Task: estimate the PET-OMAD-S (machine-learned potential) result for GaAlSe3 (space group Cm).
Answer: atomic volume 22.1 Å³/atom

Q: What does DFT (PBEsol) give for Pt2Ge3 (space group Pnma)?
A: The atomic volume is 17.3 Å³/atom.

Task: estimate the DFT (PBE) result for Ti3Ta2NbC6 (space group C2/m).
Answer: atomic volume 10.7 Å³/atom

Q: What does PET-OMat-S (machine-learned potential) give for MgTiCu2 (space group P4/mmm)?
A: The atomic volume is 15.1 Å³/atom.

Q: What does MACE-MPA-0 (machine-learned potential) give for wurtzite AlP?
A: The atomic volume is 20.8 Å³/atom.

Task: estimate the PET-OMAD-S (machine-learned potential) result for ordered Sn0.25Si0.75 (space group P3m1).
Answer: atomic volume 23.2 Å³/atom

Q: What does PET-OMAD-S (machine-learned potential) give for Ge3C (space group P63mc)?
A: The atomic volume is 16.9 Å³/atom.

Q: What does PET-OMat-S (machine-learned potential) give for TbYAl8 (space group Imm2)?
A: The atomic volume is 19.1 Å³/atom.

Task: estimate the DFT (PBEsol) result for Ge2SnN4 (space group Pm).
Answer: atomic volume 13.7 Å³/atom

Q: What does SevenNet-l3i5 (machine-learned potential) give for Sc4Al3GaO12 (space group R3)?
A: The atomic volume is 10.5 Å³/atom.

Q: What does rev-vdW-DF2 give for ordered Hf0.75Zr0.25Se2 (space group P2/m)?
A: The atomic volume is 25.4 Å³/atom.

Q: What does r2SCAN meta-GGA give for NbAl5 (space group P6322)?
A: The atomic volume is 16.0 Å³/atom.

Q: What does MACE-MPA-0 (machine-learned potential) give for Zr2Pt2Si3Ge (space group Pmm2)?
A: The atomic volume is 16.9 Å³/atom.

Q: What does DFT (PBEsol) give for Li4SrN2 (space group I41/amd)?
A: The atomic volume is 13.6 Å³/atom.

Task: estimate the r2SCAN meta-GGA result for Na2SnBi5 (space group I4/mmm).
Answer: atomic volume 29.4 Å³/atom

Task: estimate the DFT (PBEsol) result for CaMnCoP2 (space group I-4m2).
Answer: atomic volume 14.0 Å³/atom